First-principles data

Task: estimate the hybrid DFT (HSE06) result for Pd3AgS4 [P42/m].
Answer: theoretical occupied-unoccupied gap 0.000 eV

Q: What does DFT (r2SCAN) give for Cd2ZnS3 [Pmn21]?
A: The formation energy per atom is -0.87 eV/atom.

Q: What does hybrid DFT (HSE06) give for the (110) surface of YSc8 [I4/mmm] (20.7 Å film)?
A: The theoretical VBM–CBM gap is 0.00 eV.

Q: What does rev-vdW-DF2 give for tetragonal BaZn2AlSn [No. 107]?
A: The D(E) averaged from about 0.2 eV below to about 0.2 eV above EF is 0.350 states/eV per atom.

Task: estimate the PET-MAD-S 1.6 (machine-learned potential) result for orthorhombic Y4Al5Zn [No. 38].
Answer: GH 41.29 GPa, VRH-averaged elastic modulus E 100.9 GPa, highest Γ-point phonon frequency of the simulation cell 374.6 cm⁻¹, formation energy referenced to the Cmcm phases of Y2Al3 and Y2Zn3 -8.835 meV per atom, polycrystalline Poisson's ratio ν (Hill average) 0.222 and polycrystalline longitudinal sound velocity 5.304 km s⁻¹

Q: What does DFT-PBEsol give for the (100) surface of TiPdAu2 [Pmmn] (4.7 Å film)?
A: The surface energy per unit area is 1.41 J/m^2.

Task: estimate the DFT-PBEsol result for orthorhombic Cu4MnNiGe2S8 [No. 38].
Answer: formation energy per atom -0.39 eV/atom

Task: estimate the DFT (r2SCAN) result for a Ca atom occupying a Rb lattice site in orthorhombic RbKS [No. 62] (substituted fraction x = 1/8).
Answer: cell parameter a 8.096 angstrom, b 5.061 angstrom, unit-cell parameter c 9.618 angstrom, average of the 11 shortest interatomic distances from the doping site 3.601 angstrom and relative change in mean atomic volume 0.930 %

Q: What does DFT (r2SCAN) give for the (100) surface of Hg2Zn3Se5 [Imm2] (6.2 Å film)?
A: The surface energy per unit area is 0.34 J/m^2.

Task: estimate the optPBE-vdW result for the (100) surface of Co2Cu5 [C2/m] (4.1 Å film).
Answer: D(E) averaged from about 0.2 eV below to about 0.2 eV above EF 0.790 states/eV per atom, spin polarization near EF -54.04 % and maximum site-projected spin moment 1.663 μB

Task: estimate the hybrid DFT (HSE06) result for Mg substituting for Cu in θ-Al2Cu [I4/mcm] (6.25% Mg) (remark: doubtful: the k-mesh, or the interpolation on it, may be too coarse).
Answer: D(E) averaged from about 0.4 eV below to about 0.4 eV above EF 0.286 states/eV per atom

Q: What does DFT (r2SCAN) give for a Sr atom occupying a La lattice site in orthorhombic LaYbS3 [No. 63] (substituted fraction x = 1/6)?
A: The substitution energy E_sub is 2.33 eV.

Q: What does DFT-PBEsol give for the (0001) surface of Fr2ThI6 [P-3m1] (13.7 Å film)?
A: The conduction band minimum below the vacuum level is 2.68 eV.

Q: What does DFT-PBEsol give for an Ag atom occupying a vanadium lattice site in ilmenite-type CuVO3 [No. 148] (substituted fraction x = 1/8)?
A: The total spin moment per cell is 4 μB and the maximum site-projected spin moment is 0.372 μB.

Task: estimate the TASK result for a Ru atom occupying a W lattice site in scheelite-type barium tungstate (x_Ru = 10%).
Answer: theoretical occupied-unoccupied gap 1.319 eV

Task: estimate the hybrid DFT (HSE06) result for a neutral In interstitial in YRuIn3 [Pm-3m] (30-atom cell).
Answer: D(E) averaged from about 0.4 eV below to about 0.4 eV above EF 0.297 states/eV per atom